Calculated properties

[PBEsol ΔSCF on r2SCAN+rVV10 geometries] bare monoclinic HfO2(001), F atom (bonded to W, and to Hf of the surface; F-W 2.15 Å, F-surface Hf 2.13 Å) of intact adsorbed WF6, coverage 0.95 per nm² (remark: its lab check passed, but had no case like this; the surface is metastable, as it has a lower form; at best metastable, as a reacted form is lower; a bond of the surface opens): core-level F 1s binding energy (from the vacuum level of the adsorbate-free surface, calibrated to one measured line) = 691.17 eV
[GGA-PBEsol] low-cristobalite SiO2(101) (single-silanol coverage: 4.9 nm⁻²), band of the rock of CH3 bonded to Si (the highest in wavenumber of 3 such; 2 modes per cell) at the reacting site after the step O-H* + SiMe3(OMe) → O-SiMe2(OMe)* + CH4, 1.6 nm² per periodic cell (remark: not checked against measurements; the product may have lower forms; rough, from few k-points): infrared intensity (per cell, summed over both in-plane directions) = 290 km/mol
[transition-state theory on PBEsol] isolated Fe adatom at the A-type step (square microfacet) of Pd(111) (remark: the same calculation in r2SCAN+rVV10 missed its lab check on barriers; the adatom is metastable, as it's lower once it enters or rearranges the surface): rate per path of descending the step by a hop (25 °C) = 2.3 s⁻¹, rate per path of descending the step by a hop (100 °C) = 620 s⁻¹, rate per path of descending the step by a hop (250 °C) = 370000 s⁻¹, rate per path of descending the step by a hop (400 °C) = 1.3e+07 s⁻¹
[HSE] ordered Hf0.5Zr0.5O2 in Pc, Rh dopant on a Hf site, M_tot = 1 μ_B at q = 0, M_tot = 0 μ_B at q = -1 (remark: such values missed their lab check): emission width at 0 K (electron capture at charge 0) = 0.53 eV
[LAK on r2SCAN geometries] amorphous indium-gallium oxide (2:1 In:Ga), In atom (bonded to 5 O at 2.04 to 2.19 Å), quenched sample no. 6, free of defects (remark: such values missed their lab check, which had only other elements; a learned potential made the glass): quadrupole coupling C_Q of ¹¹⁵In = -228 MHz
[HSE06-D3(BJ)//r2SCAN+rVV10] α-AlF3(01-12) at its sixfold site, reaction AlI* + F* + SiI4(g) → AlI2* + SiFI3(g) at a top Al atom (originally bonded to 6 F), 1.92 nm² cell (remark: not checked against measurements; a state may be metastable): reaction energy of the ligand's uptake = 0.49 eV
[HSE06 on r2SCAN+rVV10 geometries] monolayer CuGaP2S6 with a CuInP2S6-type structure, without the polar distortion, lattice held at that of the polar form (remark: not checked against measurements): energy relative to the polar form = 210.92 meV per 10-atom cell
[r2SCAN+rVV10] Ge(100) 2×1 with each dimer OH-capped on one atom and H-capped on the other, the OH-capped atoms all on the same side of the row, and 3.1 F per nm² substituted for OH, 1.28 nm² slab cell: mean Bader charge (added F bonded to 1 Ge) = -0.71 e, mean F-Ge bond length (added F bonded to 1 Ge) = 1.752 Å
[optB88-vdW//rev-vdW-DF2] Al-precovered Rh(211) (5.6 Al per nm²) with adsorbed RhCl(CO)2, slab cell with a surface area of 1.07 nm² (remark: the same calculation in rev-vdW-DF2 missed its lab check on clean surfaces; a ligand is bound by another atom than usual; an adsorbed state may be short-lived; it may split as it lands): adsorption energy (negative if bound) = -4.22 eV, change in adsorption energy from the clean surface (positive if weaker) = 0.06 eV
[HSE] wurtzite aluminum nitride, Au dopant on an Al site, charge -1, spin 1/2, about C3v symmetry, nucleus: Au with 4 N at 2.15 to 2.20 Å, part of the defect and with the most spin: net spin on the atom (in its Voronoi cell) = 0.396 electrons, net s spin on the atom (in its PAW sphere) = -0.009 electrons, net p spin on the atom (in its PAW sphere) = 0.038 electrons, net d spin on the atom (in its PAW sphere) = 0.346 electrons
[GGA-PBEsol] polar orthorhombic (Pca21) Hf0.5Zr0.5O2 with La on 12.5% of the cation sites and compensating vacancies on 3.12% of the O sites, clamped to the polar phase's (001) plane at -2% biaxial strain, in its own lowest orientation, one quasi-random Hf14Zr14La4O62 cell (remark: not checked against measurements): energy relative to the monoclinic film = -23.1 meV per formula unit
[rev-vdW-DF2] reaction Zr(CH3O)(MeCp)2(CH3)* + H* → Zr(CH3O)(MeCp)2* + CH4* on Si-terminated ZrSi2(021) (axes c < a < b) (remark: the saddle is only one stage's, and another may be higher; DFT didn't follow the whole path): Zr-C distance in the transition state (breaking bond) = 2.44 Å, C-H distance in the transition state (forming bond) = 1.49 Å, magnitude of the transition state's imaginary frequency (rigid slab) = 1185 cm-1, net Bader charge on the adsorbate in the transition state = 0.20 e, zero-point correction to the forward barrier = -0.07 eV